Calculated properties

optPBE-vdW gives the (0 1 0) surface of Na$_{2}$TlAs in P2$_{1}$/m, #11 (6.8 Å thick layer) an electron affinity of 3.04 eV.

optB88-vdW gives CsRb4Br5 in I4/mmm (remark: doubtful: it includes the strain energy of another functional's geometry) a formation energy of -2.09 eV per atom.

hybrid DFT (HSE06) predicts that Ir substituting for Mg in MgCu2O3 in Pmmn (1 in 8) has a largest spin moment on one atom of 0.714 μB.

DFT (r2SCAN) predicts that the (1 1 0) surface of MnAuAg in I4mm, #107 (4.7 Å thick layer) has a surface energy of 1.01 J/m².

AM05 predicts that PbBi$_{2}$O$_{6}$ in P$\bar{3}$1m, #162 has a volume of 16.1 Å³ per atom.

hybrid DFT (HSE06) predicts that the (0 0 1) surface of rock salt gadolinium bismuthide (15.7 Å thick layer) has a calculated band gap of 0.00 eV.

r2SCAN+rVV10 gives the point defect $\mathrm{Au_{Pd}}$ (site 2 of 4) in Sr$_{4}$Pd$_{5}$Zn$_{3}$ in P$\bar{6}$m2, #187 (site fraction 1/15) a density of states within about 0.4 eV of the Fermi level of 0.389 states/eV per atom.

r2SCAN+rVV10 predicts that the point defect $\mathrm{Rh_{Ni}}$ in B2 NiMn (site fraction 1/16) (remark: doubtful: it includes the strain energy of another functional's geometry) has a substitution energy of -0.42 eV.

mBEEF predicts that a neutral Cd-on-Te antisite (site 6 of 6) in Cd8SSeTe6 in Cm (32-atom cell, from the pure elements) (remark: doubtful: it includes the strain energy of another functional's geometry) has a formation energy of 2.96 eV.

DFT (PBEsol) predicts that the neutral point defect $\mathrm{Pt_{Co}}$ in TiCoPtAl in R3m, #160 (32-site supercell) (remark: doubtful: the moment doesn't fit the electron count, so bands are partly filled on this k-mesh) has a calculated gap between filled and empty levels of 0.000 eV.

r2SCAN+rVV10 predicts that the (1 0 0) surface of Co$_{2}$Ge$_{3}$O$_{8}$ in C2/m, #12 (9.5 Å thick layer) has a net magnetic moment of 0.46 μB per atom.

DFT (PBEsol) gives Pt substituting for Ni in Li2NiO6I in R3 (1 in 4) a density of states within about 0.4 eV of the Fermi level of 0.284 states/eV per atom, a spin polarisation near the Fermi level of 35.15 %, a net spin moment of the cell of 4.016 μB and a largest spin moment on one atom of 0.967 μB.

hybrid DFT (HSE06) gives the (1 0 0) surface of Nb$_{6}$VPt in I4/mmm, #139 (11.4 Å thick layer) a calculated band gap of 0.00 eV.

DFT (PBEsol) gives HfZrMoSi$_{2}$ in Cmmm, #65 a volume of 16.5 Å³ per atom.

DFT (r2SCAN) gives Br substituting for Te in HgZn3Se3Te in P3m1 (1 in 4) a lattice constant a of 4.088 Å, a lattice constant c of 14.11 Å, a mean distance from the doped site to its 4 nearest neighbours of 2.868 Å and a change in volume per atom of -0.630 %.

DFT (PBEsol) predicts that ordered GaP$_{0.5}$As$_{0.5}$ in P$\bar{1}$, #2 has a calculated band gap of 0.00 eV. Experimentally, GaP0.5As0.5 (alloy, F-43m) has a band gap of 2.05 eV.